Computed values

## rock-salt magnesium sulphide
WC results
mean electron mass: 0.34 m_e

## FNa2P (space group P3, trigonal), +1.5% uniaxial strain along [0001]
AM05 results
density of states within about 0.4 eV of the Fermi level: 0.388 states/eV per atom

## Ni3TeO6 (space group R3)
PBEsol results
remark: doubtful: the gap is so narrow that the bands may be inverted
mean electron mass: 0.46 m_e

## Sr2TiSnO6 (space group P4/mmm), +2.25% shear strain between [110] and [001]
PBE results
remark: doubtful
hole mass (harmonic mean over directions): 1.155 m_e

## In2GaAs2P5 (space group R3m)
r²SCAN results
density: 4.318 g/cm³
mean distance to the nearest neighbour: 2.413 Å
lattice constant a: 4.271 Å
lattice constant c: 44.12 Å
mean distance from the As site to its 4 nearest neighbours: 2.438 Å

## CoMnO3 (space group R-3), +0.8% biaxial strain in the (0001) plane
PBEsol results
remark: not the ground state
lattice constant a: 4.889 Å
lattice constant c: 13.61 Å
density: 5.726 g/cm³
mean distance to the nearest neighbour: 1.912 Å
shortest distance from Mn to its first shell of neighbours: 1.896 Å
longest distance from Mn to its first shell of neighbours: 1.933 Å
experiment: unstrained CoMnO3 (ilmenite, R-3): a = 4.933, c = 13.71 Å (298 K)

## In3AlAs4 (space group R3m), -2.4% biaxial strain in the (0001) plane, other dimensions held
PBE+D3(BJ) results
energy relative to the unstrained cell: 14.18 meV/atom
mean in-plane stress, positive in tension: -3.681 GPa

## Mo3Se2Te6W (space group P3m1, trigonal), +1.2% biaxial strain in the (0001) plane
rVV10 results
energy relative to the unstrained cell: 3.436 meV/atom
mean in-plane stress, positive in tension: 1.748 GPa

## niobium ruthenium nickel silicide (Nb2RuNiSi2) (space group R-3m, rhombohedral)
MACE-MPA-0 (machine-learned potential) results
remark: without LO-TO splitting
top optical phonon: 255 cm-1

## calcium iron tantalum oxide (Ca2FeTaO6) (space group P4/mmm, tetragonal)
PBE results
volume: 12.3 Å³/atom

## AsPTe2Th2 (space group P-4m2, tetragonal)
r²SCAN results
lattice constant a: 4.314 Å
lattice constant c: 8.771 Å
density: 8.394 g/cm³
mean distance to the nearest neighbour: 3.080 Å

## In4SSe3, two-dimensional crystal
PBEsol results
energy of formation: -0.48 eV/atom

## GeHf2Si (space group Pmmm, orthorhombic)
WC results
remark: doubtful: it includes the strain energy of another functional's geometry
energy of formation: -0.51 eV/atom

## S2Se4Sn3 (space group P3m1, trigonal)
PBE+D3(BJ) results
lattice constant a: 3.783 Å
lattice constant c: 17.82 Å
density: 5.536 g/cm³
mean distance to the nearest neighbour: 2.672 Å

## NbS3SeW, two-dimensional crystal
PBE results
lattice constant a: 3.311 Å
lattice constant b: 5.739 Å
mean distance to the nearest neighbour: 2.450 Å
height between the outermost atoms: 3.275 Å

## indium gallium nitride (InGa2N3) (space group P3m1, trigonal), +2.25% shear strain between [11-20] and [0001]
PBEsol results
remark: doubtful: the gap is so narrow that the bands may be inverted
hole mass (harmonic mean over directions): 0.288 m_e

## AlIn4P2Sb3 (space group Imm2, orthorhombic), +1% biaxial strain in the (001) plane
SCAN results
remark: doubtful: the gap is so narrow that the bands may be crossed or inverted
calculated band gap: 0.07 eV

## S5Se3W4 (space group Pm, monoclinic), +3% biaxial strain in the (001) plane
PBE+D3(BJ) results
hole mass (harmonic mean over directions): 0.613 m_e
energy relative to the unstrained cell: 25.82 meV/atom
mean in-plane stress, positive in tension: 7.332 GPa

## lithium gold selenide (LiAuSe) (space group P63/mmc, hexagonal)
PET-MAD-S 1.6 (machine-learned potential) results
volume: 20.3 Å³/atom

## Al2AsSb (space group P-4m2, tetragonal)
PBEsol results
mean electron mass: 0.13 m_e

## ZrPdGe2Si2 (space group C2)
PBEsol results
mean distance from the Pd site to its 10 nearest neighbours: 2.801 Å

## AuScAg2 (space group Fm-3m)
PBE results
energy of formation: -0.31 eV/atom

## lithium tin carbide (LiSn2C4) (space group Amm2, orthorhombic)
PBEsol results
density of states within about 0.2 eV of the Fermi level: 0.276 states/eV per atom

## PZT 50/50 (space group R3m, rhombohedral)
LDA results
calculated smallest direct gap: 2.720 eV

## FKNb4O5 (space group P4/mmm, tetragonal), +1.8% shear strain between [100] and [001]
r²SCAN+rVV10 results
density of states within about 0.4 eV of the Fermi level: 0.203 states/eV per atom

## intermetallic La2RhIn8 (space group P4/mmm, tetragonal)
AM05 results
remark: doubtful: it includes the strain energy of another functional's geometry
energy of formation: -0.50 eV/atom

## intermetallic Hf2Hg (space group I4/mmm, tetragonal)
AM05 results
volume: 20.6 Å³/atom

## sodium niobium oxide (NaNbO2) (space group R-3m, rhombohedral)
optB88-vdW results
density of states within about 0.2 eV of the Fermi level: 0.360 states/eV per atom

## MgHgSe2 (space group P-4m2)
HSEsol results
calculated smallest direct gap: 1.514 eV

## HfTi3Si3Ge (space group Pm), -0.8% biaxial strain in the (010) plane
PBEsol results
longest distance from Hf to its first shell of neighbours: 2.884 Å
strain normal to the (010) plane: 0.613 %

## GeSSnTe (space group R3m, rhombohedral), -1.2% biaxial strain in the (0001) plane
CHGNet 0.3.0 (machine-learned potential) results
remark: without LO-TO splitting
top optical phonon: 173 cm-1

## NaLi2F3 (space group P21/m)
PBE+D4 results
remark: doubtful: it includes the strain energy of another functional's geometry
energy of formation: -2.88 eV/atom